Calculated properties

## boron nitride (BN) in F-43m, #216, calcium replacing boron at the intrinsic stacking fault on the (111) plane, charge -1
HSE06 on r2SCAN geometries results
remark: not checked against measurements
dopant segregation energy at the site closest to the fault plane, taken from the side of the polar fault with the lower dopant energy, negative values meaning segregation is favored: -0.955 eV

## single Ta atom on freestanding 1H-WS₂ monolayer with two adjacent S column vacancies (four S atoms missing), where it lands, in a periodic sheet of 77 atoms
HSE06+rVV10 on r2SCAN+rVV10 geometries results
absolute HOMO level on the vacuum scale, atom side: -5.18 eV
energy of the lowest unoccupied state referenced to the atom-side vacuum level: -4.38 eV

## isolated Al₂O₃(-201) slab of 4 cation layers built from the θ phase (C2/m), indexed on a 11.8 × 2.9 × 5.6 Å cell, bare
HSE06 on r2SCAN+rVV10 geometries results
remark: not checked against measurements
energy of the crystal that it was cut from relative to the bulk α (corundum, R-3c) phase: 44.9 meV per cation

## a-InGaZnO (In:Ga:Zn = 5:1:3), O atom (bonded to 2 In and 2 Zn at 1.94 to 2.22 Å), defect-free, quenched sample 2
r2SCAN with semicore states results
remark: such values missed their lab check; a learned potential made the glass
¹⁷O quadrupolar coupling constant C_Q: 3.01 MHz

## clean Mo(110), C atom (bonded to H and 2 C, and to Mo of the surface; C-C 1.43 to 1.45 Å, C-surface Mo 2.55 Å; one of 3 alike) of intact adsorbed benzene, coverage 0.89 per nm²
PBEsol ΔSCF on r2SCAN+rVV10 geometries results
remark: not checked against measurements
core-level C 1s binding-energy shift (relative to C bonded to H and 2 C in gaseous C6H6, after adding the adsorbate-free surface's work function): -1.04 eV

## gas-phase ion-pair formation e⁻ + C6F5 → C6F4⁺ (SMILES Fc1c#cc(F)c(F)c1F) + F⁻ + e⁻, parent molecule: pentafluorophenyl radical
ωB97M-V//ωB97X-D3(BJ) results
remark: not checked against measurements
thermodynamic threshold (T = 0 K): 10.34 eV

## AlF₃ on Al-terminated RuAl(100)
detailed balance with unit sticking on r2SCAN+rVV10//rev-vdW-DF2 results
remark: the same calculation in rev-vdW-DF2 missed its lab check on binding energies
log10(k_des/s⁻¹) at 200 °C: -14.4
log10(k_des/s⁻¹) at 300 °C: -8.9
log10(k_des/s⁻¹) at 400 °C: -5.1

## Pd in Fm-3m, Cl migration by the interstitial mechanism, under 1 bar each of HCl and H2, as if the solution stayed dilute and no compound formed
RPBE + harmonic transition-state theory on rescaled r2SCAN geometries and vibrations results
remark: not checked against measurements; run without spin, though r2SCAN would give the crystal moments
log10 P (permeability in atoms/m/s, T = 100 °C): -44.9
log10 P (permeability in atoms/m/s, T = 400 °C): -17.2
log10 P (permeability in atoms/m/s, T = 800 °C): -4.3

## dissociative electron capture by gaseous SiHBr₂I to give SiBr₂I + H⁻
r2SCAN-D4//ωB97X-D3(BJ) results
remark: not checked against measurements
thermodynamic threshold (T = 0 K): 2.76 eV

## missing O atom with S added, near the boundary of amorphous Al₂O₃ on amorphous InGaZnO₄, 2.0 Å into the amorphous Al2O3 from interface 1
TASK results
remark: one site in one model; shallow levels aren't counted
stable charge state at the a-InGaZnO₄ VBM: 2 e
stable charge state at the CBM of amorphous InGaZnO₄: 0.00 e

## a-HfO₂, reaction Hf-O + CH3OH → Hf-OCH3 + H-O of one molecule with one Hf-O bond, at one 2.17 Å bond picked as typical, with the attacked Hf bonded to 7 O, and the leaving O to 4 Hf at angles of 101°, 106° and 130° to the bond
rev-vdW-DF2 on r2SCAN+rVV10 geometries results
remark: not checked against measurements; a learned potential made the glass; other bonds change too; the search is unsure in glasses with a metal
energy of the pre-reaction complex relative to the gas-phase molecule and the bare glass: 2.59 eV

## (11-20) 180° domain boundary of R3c LiTaO₃, the Y wall, at -2% biaxial strain across the polar axis
r2SCAN+rVV10 results
average lithium bond length within a domain: 2.100 Å
average tantalum bond length within a domain: 1.984 Å
mean bond length of Li at the wall: 2.112 Å
mean bond length of Ta at the wall: 1.978 Å
mean Li bond length at the transition state for domain-wall motion: 2.078 Å
mean Ta bond length at the transition state for domain-wall motion: 1.977 Å

## (101) surface of α-cristobalite SiO₂ with a single-silanol density of 4.9 nm⁻², etch step (*NH)(*O)2SiF + CH3F(g) → (*NH)(*O)SiF2 + *OCH3 (CH3F breaking the Si-O back bond; NH in place of one of the site's O neighbours), 1.63 nm² cell
r2SCAN+rVV10 results
vibrational zero-point correction to ΔE‡ with respect to the pre-reaction adsorption complex: -0.06 eV
ZPE(TS) − ZPE(separated reactants): -0.01 eV
zero-point vibrational energy (ZPVE) correction to the pre-reaction adsorption energy: 0.04 eV
change in zero-point energy from the separated reactants to the product: 0.10 eV

## dissociation of adsorbed CH₃C(C)C into adsorbed CH₂C(C)C and H on Ru(10-15)
rev-vdW-DF2 results
remark: not checked against measurements
reaction energy relative to isolated adsorbed species, without coadsorbate interactions: -0.17 eV

## clean Cu(111), ordered monolayer of the alkyne C10H18 (R-C≡CH → RCC* + ½ H2, R = octyl), 4.55 molecules per nm², 1 per cell
rev-vdW-DF2 results
remark: not checked against measurements
SAM formation energy per molecule vs the unfunctionalized surface and gas-phase precursor (negative if exothermic): -1.27 eV
area-normalized reaction energy with respect to the uncoated substrate and the vapor (negative values favorable): -5.8 eV/nm²
work function of the unfunctionalized surface: 5.07 eV

## amorphous Si₃₆O₇₅H₆ cell representing SiO₂ with one OH per six silicon atoms, one HCl molecule, at one cell's bottleneck, centred 2.42 Å from the nearest atom of the undisturbed glass, closest contact H to O 2.29 Å
transition-state theory on r2SCAN+rVV10 results
remark: not checked against measurements; the glass is a bond-switching model; may hold only below about 10^5 Pa; a lower path may be missing; uncertain by an order of magnitude or more; a real film may be far more permeable
log_10 of the 25 °C dilute-gas permeability through that cell, expressed in mol s⁻¹ m⁻¹ Pa⁻¹: -20.8

## clean Co(0001), ordered monolayer of the thiol C2H6S (R-SH → RS* + ½ H2, R = ethyl), 3.81 molecules per nm², 1 per cell
optB88-vdW on rev-vdW-DF2 geometries results
remark: not checked against measurements; noisy by about 0.05 eV
work function of the unfunctionalized surface: 5.23 eV

## Cl substituting for Al at the coincidence interface of NiAl(110) with Si-terminated 3C-SiC(111), one solute atom per 1.16 nm², matched at 10:14 surface cells, rotated by 10.9°, SiC strained by 1.4% and -0.6%
r2SCAN results
remark: this method missed its lab check; an idealized interface, with no sites tried inside the SiC; includes a transfer of charge that parted faces wouldn't have
Rice-Wang change in cleavage work per impurity atom (negative when embrittling), impurity left on the SiC side of the cleaved interface: -2.13 eV
segregation-induced change in W_sep per unit area (solute staying on the SiC fracture surface): -0.29 J/m2

## bare CoSi2(111), ending in a Si-Co-Si trilayer, surface Co atom (bonded to 7 Si, and to Ti of the adsorbate; 0.6 Å below the adsorbate-free surface's top heavy atom) beside intact adsorbed Ti(NMe2)4, coverage 0.91 per nm²
r2SCAN on r2SCAN+rVV10 geometries results
ground-state q_Bader(Co): -1.17 e
Bader charge on Co in the core-hole state, including the charge of the hole: -0.87 e

## the Σ57 (227)[1-10] symmetric tilt grain boundary in fcc Ir
PBEsol results
remark: the same calculation in r2SCAN missed its lab check
grain-boundary energy, γGB: 1.503 J/m2

## gaseous ZnFCl, name: chlorofluorozinc
ωB97M-V without VV10//ωB97X-D3(BJ) results
remark: not checked against measurements
orientationally averaged static electronic polarizability: 5.28 Å³

## gas-phase reaction AlMe2(NSi2H6) → AlMe2 + NSi2H6, NSi2H6: disilylamido
r2SCAN-D4//PBE0-D3(BJ) results
remark: not checked against measurements
DH_298 (bond dissociation enthalpy): 454.3 kJ/mol

## Ag in Fm-3m, free-standing 3.08 nm thick (111) film, 13 atomic layers, 300 K, current along [1-21]
RPBE on rescaled r2SCAN geometries results
remark: not checked against measurements
width-normalised Sharvin conductance GSh/W: 32.9 G₀/nm
area-normalized ballistic conductance: 0.806 ×10¹⁵ S/m²
bulk-normalized ballistic conductance per area: 0.972
σ/σ_bulk in the constant relaxation time approximation with τ = τ_bulk: 0.954

## gas-phase reaction AlH2(OEt) → AlH2(OH) + C2H4
CCSD(T)//PBE0-D3(BJ) results
remark: not checked against measurements
reaction enthalpy at 298 K: 46.2 kJ/mol

## Si-O bond breaking by H2O, with assistance from H₃PO₄, in the water-solvated Si(OH)₂F-OSi(OH)₃ cluster model of SiO₂, 3 further explicit waters, etchant at 1 mol/L, an alternative to the lowest path found, associative path
r2SCAN-D4/SMD//B3LYP-D4 results
remark: this method missed its lab check
activation free energy at 25 °C (largest rise from the reactants or any earlier minimum): 46.1 kJ/mol

## HF-mediated In–N bond scission in the InN model cluster InCl₂(H₂O)-NH₂ in water, 3 further explicit waters, etchant at 1 mol/L, a path on which the metal first binds the new group
LC-ωPBE-D3(BJ)/SMD//B3LYP-D4 results
remark: this method missed its lab check; the change with temperature is unreliable; the metal has fewer neighbors than in many solids, so may react far more easily than its film; the metal may hold too few waters; ωB97M-V's barriers on metals are below measured ones
log10 of the per-bond transition state theory rate in s⁻¹ at 80 °C in 1 M etchant: 3.6

## formation of CH₃CH₂CH* and an adsorbed hydrogen atom from CH₃CH₂CH₂* on silicon-terminated C49-type TiSi₂(021) (Miller indices for a < c < b)
r2SCAN+rVV10//rev-vdW-DF2 results
remark: the same calculation in rev-vdW-DF2 missed its lab check
Ea from the adsorbed reactant: 1.01 eV

## wurtzite AlN alloyed with Mg and Ti at 4.17% and 4.17% of the cation sites, respectively, stress-free, one quasi-random Al44Mg2Ti2N48 cell, uniform polarization reversal through the layered hexagonal structure
PBEsol results
remark: not checked against measurements
transition-state energy for polarization switching, relative to the initial polar state: 156.5 meV per formula unit
relative energy of the reversed state (initial state = 0, dopants not redistributed): 1.7 meV per formula unit
spontaneous polarisation along c, taken as half the switched charge: 131.2 μC cm⁻²

## conversion of [Ni(H₂O)₆]²⁺ to dissolved [Ni(C₃H₅NO₂S)(H₂O)₃] in water with uptake of one C₃H₅NO₂S²⁻ and loss of 3 H₂O, ligand, in any protonation state: L-cysteinate
ωB97M-V/SMD//B3LYP-D4 with no outer waters results
remark: this method missed its lab check; the method's mean absolute error on like measurements is 8.1 log units
log stability constant (log₁₀ K) at 25 °C: 28.1
ΔrG° at 25 °C: -160.5 kJ/mol

## HF-mediated In–N bond scission in the InN model cluster In(OH)₂(H₂O)-NHIn(OH)₂(H₂O) in water, 3 further explicit waters, etchant at 1 mol/L, a path on which the metal first binds the new group
LC-ωPBE-D3(BJ)/SMD//B3LYP-D4 results
remark: this method missed its lab check; the metal has fewer neighbors than in many solids, so may react far more easily than its film; the metal may hold too few waters; ωB97M-V's barriers on metals are below measured ones; forms with a further bridge, which can be much lower, were left out
activation free energy at 25 °C (largest rise from the reactants or any earlier minimum): 79.6 kJ/mol
log10 of the per-bond transition state theory rate in s⁻¹ at 25 °C in 1 M etchant: -1.1

## the aqueous oxidation of the Ga-As bond of Ga(OH)2(H2O)-AsH2 (a cluster model of GaAs) by HO2⁻, 3 further explicit waters, etchant at 1 mol/L, multistep oxidation
PBE0-D3(BJ)/SMD//B3LYP-D4 results
remark: this method missed its lab check; includes the metal's uptake of water; the metal may hold too few waters
free energy of the pre-reaction complex with respect to the isolated reactants at 25 °C: -44.0 kJ/mol
Gibbs energy of the first transition state relative to the separated reactants (As-O forms, O-O breaks and 2 H transfers, 25 °C): 36.5 kJ/mol
Gibbs energy of the first intermediate relative to the separated reactants (with the bond whole and no new group other than water on the metal after the oxidant has split, 25 °C): -294.3 kJ/mol
Gibbs free energy of TS2 (Ga–O bond formation) relative to the separated reactants at 25 °C: -261.4 kJ/mol
Gibbs energy of the second intermediate relative to the separated reactants (with the bond whole and a new group other than water on the metal after the oxidant has split, 25 °C): -266.6 kJ/mol
TS3 free energy relative to infinitely separated reactants (Ga–As scission with 2 H transfers, T = 25 °C): -253.6 kJ/mol

## gas-phase dissociative ionization e⁻ + NsBu2 → CH3CH2CH(CH3)NC(CH3)CH2CH3⁺ + H + 2 e⁻, parent molecule: di-sec-butylaminyl radical
r2SCAN-D4//ωB97X-D3(BJ) results
remark: not checked against measurements
thermodynamic threshold (T = 0 K): 9.04 eV